Simulation summary

- BaCa2Pt (Cmcm, no. 63): DFT (r2SCAN) Im ε_inter at ħω = 3 eV 4.5, Im ε_inter at ħω = 5 eV 3.6
- Au5Pd6S (Immm, no. 71): DFT (r2SCAN) Im ε_inter at ħω = 3 eV 11, Im ε_inter at ħω = 5 eV 5.9
- Lu2Ru3Si5 (P4/mnc, no. 128): DFT (r2SCAN) Im ε_inter at ħω = 3 eV 15, Im ε_inter at ħω = 5 eV 11
- NbRuRhPd (Pmmm): DFT (r2SCAN) Im ε_inter at ħω = 0.5 eV 41, Im ε_inter at ħω = 0.75 eV 41, Im ε_inter at ħω = 1 eV 43, Im ε_inter at ħω = 1.25 eV 39, Im ε_inter at ħω = 1.5 eV 52, Im ε_inter at ħω = 2 eV 48